| crystal | case | theory | remark | result |
|---|---|---|---|---|
| dissociation of adsorbed RuOF4 into adsorbed RuF4 and O on NH-precovered Ru(0001) (7.9 NH per nm²) | lateral cell area: 1.02 nm² | harmonic transition-state theory on rev-vdW-DF2 | this method missed its lab check on clean surfaces' barriers; the layer rearranges into a higher form than its reference, and a lower one may exist; may be too fast, as any rise to the separated fragments isn't counted | log10 of the forward rate constant in s⁻¹ (200 °C) 6.8; log10 of the forward rate constant in s⁻¹ (300 °C) 8.0; log10 of the forward rate constant in s⁻¹ (400 °C) 8.8; log10 of the reaction probability per collision from the gas (300 °C, if the layer doesn't block it) 0.0 |
| A-La$_{2}$O$_{3}$ | barium replacing lanthanum (BaLa) | DD-RSH-CAM | the carriers may be the host's own; a charge may not be stable; a further charge may be stable; this method missed its lab check | highest stable charge 2 e |
| hydrogen-terminated silicon (110) with one Si-H bond per top-layer atom | etch step H2O2(g) → H2O (near the surface, with no covalent bond to it) + O (on the site's own Si and its neighbour Si), with the surface's Si-Si parted (the first reaction of H2O2 near the Si-Si back bond of (*Si)(*SiH)2SiF), periodic slab with a lateral area of 1.25 nm² | r2SCAN+rVV10 | a structure isn't fully relaxed | change in the cell's outward dipole (at the transition state, from the surface before the step) -0.06 e Å; Hirshfeld charge of the reacting Si atom (at the transition state) 0.20 e |
| CHOH* → COH* + H* on Si-terminated HfSi(210) (b < c < a) | - | rev-vdW-DF2 | this method missed its lab check | activation barrier from the adsorbed reactant 1.13 eV |
| amorphous In-Zn oxide (In:Zn = 5:1) | O atom (bonded to 4 In; 3.48 Å from the defect) at interstitial H (charge +1; as a hydroxyl; nearest metals In at 2.6 Å, In at 2.7 Å, In at 2.8 Å, In at 2.9 Å and In at 3.0 Å) | LAK on r2SCAN geometries | such values missed their lab check; a learned potential made the glass; the sign means little, as η is near 1 | quadrupole coupling C_Q of ¹⁷O -1.90 MHz |
| a-SiO$_{2}$ surface at a coverage of 4.1 OH/nm² | gain peak (mostly the Si-O stretch of O bonded to Hf and Si) in the infrared difference spectrum (after less before, reacting groups only, field normal to the surface, 20 cm-1 line width) of the step (O)2Hf(NEtMe)2* + H2O → (O)2Hf(NEtMe)(OH)* + HNEtMe (earlier: Hf(NEtMe)4 binds at O-H and loses NEtMe as HNEtMe, then the grafted group loses NEtMe as HNEtMe to another O-H), lateral cell size 1.5 nm² | r2SCAN+rVV10 | such values missed their lab check in r2SCAN+rVV10; one small patch, and a learned potential made the glass; the product may have lower forms | harmonic wavenumber 1070 cm-1 |
| HfO$_{2}$ (polar orthorhombic Pca2₁) doped with In on 6.25% of the cation sublattice and charge-balanced by vacancies on 1.56% of O sites | (001)-oriented film at -2% epitaxial strain, biaxial, one Hf$_{30}$In$_{2}$O$_{63}$ special quasirandom structure, uniform switching through the Pbcm phase, oxygen ions passing through the cation planes | HSE06 on r2SCAN+rVV10 geometries | not checked against measurements | switching barrier 178.3 meV per formula unit |
| amorphous In-Ga oxide (In:Ga = 1:2) | Ga atom (neighbours O at 1.81, 1.82, 1.84 and 1.92 Å; nearest metal Ga at 2.91 Å; 2.51 Å from the defect) at interstitial H (charge +1; as a hydroxyl; nearest metals Ga at 2.5 Å, In at 2.6 Å, Ga at 2.7 Å, Ga at 2.8 Å and In at 3.2 Å) | HSE06 on r2SCAN geometries | such values missed their lab check; a learned potential made the glass; the sign means little, as η is near 1 | quadrupole coupling C_Q of ⁷¹Ga -24.0 MHz; field-gradient asymmetry η 0.94 |
| the aqueous cleavage of the Si-H bond of Si(SiH3)3-H (a cluster model of silicon) by HF | 6 further explicit waters, etchant at 1 mol/L, associative path | ωB97M-V/SMD//B3LYP-D4 | this method missed its lab check | Gibbs energy of the reactant complex relative to the separated reactants (25 °C) 24.8 kJ/mol; Gibbs energy of the intermediate relative to the separated reactants (adduct, 25 °C) 82.4 kJ/mol; Gibbs energy of the second transition state relative to the separated reactants (Si-H breaks and H transfer, 25 °C) 94.9 kJ/mol; Gibbs energy of the product complex relative to the separated reactants (25 °C) -22.8 kJ/mol |
| monoclinic ZrO$_{2}$ | rhodium replacing zirconium (RhZr), charge +1, spin 1, about C1 symmetry, nucleus: O with 1 Rh at 1.82 Å and 2 Zr at 2.37 to 2.43 Å, 1.82 Å from the atom with the most spin | r2SCAN on HSE06 geometries | - | quadrupole coupling eQVzz/h of ¹⁷O 2.77 MHz; net spin on the atom (in its Voronoi cell) 0.490 electrons |
| loss of one H atom from adsorbed CH$_{2}$CNH to the Pt(111) surface, leaving CHCNH* and H* | - | rev-vdW-DF2 | - | C-H distance in the transition state (breaking bond) 1.49 Å; magnitude of the transition state's imaginary frequency (rigid slab) 752 cm-1; net Bader charge on the adsorbate in the transition state 0.01 e; zero-point correction to the forward barrier -0.16 eV |
| amorphous In-Ga-Zn oxide (In:Ga:Zn = 4:2:3) | 12 O atoms (those within 4 Å of the defect) at an O vacancy (charge +2; the missing O was bonded to 2 In, 1 Ga and 1 Zn; nearest metals In at 2.1 Å, Zn at 2.3 Å, Ga at 2.5 Å, In at 2.7 Å and In at 3.4 Å) | r²SCAN | not checked against measurements; a learned potential made the glass; without the cell's charged background, about 0.2 eV higher per unit of positive charge | mean initial-state O 1s binding-energy shift (relative to the same atoms without the defect) 0.21 eV |